Computed values

crystal & case & theory & z(6.45 fs) − z(0) for OH [Å] & z(13.8 fs) − z(0) for OH [Å] & z(22.34 fs) − z(0) for OH [Å] & z(31.34 fs) − z(0) for OH [Å] & z(41.84 fs) − z(0) for OH [Å] & z(53.84 fs) − z(0) for OH [Å] \\
\hline
hydroxylated monoclinic HfO2(-111), with 2.3 terminal OH and 2.3 bridging OH per nm² & recoil ejection of OH from the surface, 6.542 eV of recoil energy imparted along the outward normal to the entire OH moiety, attached via 1 O–Hf bond with its O lying 0.57 Å beneath the topmost atom, 1.31 nm² simulation cell, 0 K, single run & r2SCAN molecular dynamics & 0.54 & 1.06 & 1.58 & 2.06 & 2.54 & 3.04 \\